| Crystal | Symmetry | Case | Functional | Remark | Result |
|---|---|---|---|---|---|
| Hf2VS4Te2 | C2/m | - | DFT-LDA | doubtful | DOS near EF (about ±0.2 eV) 0.565 states/eV per atom |
| AuSn5P4 | I4/mmm | (100) surface, 5.9 Å film | r2SCAN meta-GGA | doubtful | DOS near EF (about ±0.2 eV) 0.398 states/eV per atom |
| Ti2TaHfSe8 | C2/m, No. 12 | 2D slab, number of layers: 2 | r²SCAN+D3(BJ) | - | DOS near EF (about ±0.2 eV) 0.383 states/eV per atom |
| H-phase AlTi2N(10-10) | - | slab thickness = 7.7 Å | HSE06 hybrid DFT | - | DOS near EF (about ±0.2 eV) 0.603 states/eV per atom |
| RhLaGeO(100) | P4/nmm, No. 129 | slab thickness = 4.1 Å | GAM | doubtful: the k-mesh, or the interpolation on it, may be too coarse | DOS near EF (about ±0.2 eV) 0.113 states/eV per atom |
| Ru6Pt | C2/m | - | DFT (PBEsol) | - | DOS near EF (about ±0.2 eV) 1.002 states/eV per atom; isotropic shear modulus μ (Hill approximation) 205.9 GPa; Young's modulus (Voigt–Reuss–Hill average) 512.6 GPa; νH 0.245; longitudinal wave velocity of the polycrystalline aggregate 6.600 km s⁻¹; aggregate shear-wave velocity VS 3.835 km s⁻¹ |
| GaAg3Sr(100) | I4mm, No. 107 | slab thickness = 9.4 Å | MS-B86bl | doubtful | DOS near EF (about ±0.2 eV) 0.365 states/eV per atom |
| Sn2Ni2Cu3Ag(11-20) | R-3m, No. 166 | slab thickness = 4.3 Å | DFT-LDA | doubtful | DOS near EF (about ±0.2 eV) 0.515 states/eV per atom |
| InPtF6 | C2/m, No. 12 | 2D slab, number of layers: 2 | optB88-vdW | doubtful: the average over energy may be far from the value at the Fermi level itself, and can even change the other way | DOS near EF (about ±0.2 eV) 0.569 states/eV per atom |
| HfZr3Nb | - | (010) film, about 14 Å thick (on the ordered crystal's own axes), with Sc for the outermost Zr | MS-B86bl | - | DOS near EF (about ±0.2 eV) 1.411 states/eV per atom |
| Sn2AuNi(001) | Pmmn, No. 59 | slab thickness = 9.0 Å | HSE03 | - | DOS near EF (about ±0.2 eV) 0.501 states/eV per atom |
| Au2V4CN(10-10) | P-3m1, No. 164 | slab thickness = 12.6 Å | DFT (PBEsol) | - | DOS near EF (about ±0.2 eV) 0.832 states/eV per atom |
| GaZnAg(110) | I4mm, No. 107 | slab thickness = 12.2 Å | PBEsol+D3(BJ) | - | DOS near EF (about ±0.2 eV) 0.291 states/eV per atom |
| HfTa4Nb5 | P4/mmm | (101) surface, 12.9 Å film | HSE06 hybrid DFT | - | DOS near EF (about ±0.2 eV) 0.898 states/eV per atom |
| Pd2AsTe(11-20) | P-6m2, No. 187 | slab thickness = 9.9 Å | WC | doubtful | DOS near EF (about ±0.2 eV) 0.519 states/eV per atom |
| AlFrGe(100) | P4/nmm, No. 129 | slab thickness = 10.8 Å | HSE06 hybrid DFT | doubtful: the average over energy may be far from the value at the Fermi level itself, and can even change the other way | DOS near EF (about ±0.2 eV) 0.109 states/eV per atom |
| In3Rh2 | - | slab cut parallel to the (0001) plane, thickness ~11 Å, Cd replacing the outermost In atoms | DFT (PBEsol) | - | DOS near EF (about ±0.2 eV) 0.592 states/eV per atom |
| AlMo(100) | P4/nmm, No. 129 | slab thickness = 9.6 Å | DFT (PBEsol) | - | DOS near EF (about ±0.2 eV) 0.782 states/eV per atom |
| BiFr3 | Fm-3m, No. 225 | - | DFT (PBEsol) | doubtful | DOS near EF (about ±0.2 eV) 0.312 states/eV per atom |
| SnCoRh2 | I4/mmm, No. 139 | - | r2SCAN meta-GGA | - | DOS near EF (about ±0.2 eV) 0.585 states/eV per atom; mean Fermi speed 4.474 10⁵ m/s; spin polarization P close to the Fermi level -28.52 %; maximum local spin moment 1.927 μ_B |
| Pt2Ca5(001) | C2/c, No. 15 | slab thickness = 7.5 Å | r²SCAN+SOC | - | DOS near EF (about ±0.2 eV) 0.519 states/eV per atom |
| TiCoNiZn | I-4m2 | (100) surface, 5.8 Å film | r2SCAN meta-GGA | - | DOS near EF (about ±0.2 eV) 0.958 states/eV per atom |
| Co3RhMn4(100) | I4/mmm, No. 139 | slab thickness = 4.0 Å | DFT (PBEsol) | - | DOS near EF (about ±0.2 eV) 1.492 states/eV per atom; spin polarization P close to the Fermi level 48.92 %; maximum local spin moment 3.117 μ_B |
| RhTaP(001) | Pnma, No. 62 | slab thickness = 3.6 Å | DFT (PBEsol) | - | DOS near EF (about ±0.2 eV) 0.802 states/eV per atom |
| Zn2HfSc(110) | P4/mmm, No. 123 | slab thickness = 9.2 Å | MS1 | - | DOS near EF (about ±0.2 eV) 0.912 states/eV per atom |
| YB2C2 | I4/mcm | (101) surface, 6.4 Å film | TASK | - | DOS near EF (about ±0.2 eV) 0.283 states/eV per atom |
| Ag2Au5Pd2 | - | slab cut parallel to the (001) plane, thickness: approx. 8 Å, indexing: ordered cell, substitution: Zn for outermost Au | HSE06 hybrid DFT | - | DOS near EF (about ±0.2 eV) 0.269 states/eV per atom |
| Al2AuZr | - | slab cut parallel to the (001) plane, thickness: approx. 13 Å, indexing: ordered cell, substitution: Ga for outermost Al | r2SCAN meta-GGA | - | DOS near EF (about ±0.2 eV) 0.585 states/eV per atom |
| PdSr2(101) | I4/mcm, No. 140 | slab thickness = 10.1 Å | TASK | - | DOS near EF (about ±0.2 eV) 0.527 states/eV per atom |
| Al2CuNiRu(110) | I4mm, No. 107 | slab thickness = 6.3 Å | HSE06 hybrid DFT | - | DOS near EF (about ±0.2 eV) 0.313 states/eV per atom |
| AgPd3Te(010) | P21/m, No. 11 | slab thickness = 4.7 Å | HISS | - | DOS near EF (about ±0.2 eV) 0.368 states/eV per atom |
| Y5S6(010) | C2/m, No. 12 | slab thickness = 5.8 Å | HSE06 hybrid DFT | - | DOS near EF (about ±0.2 eV) 0.318 states/eV per atom |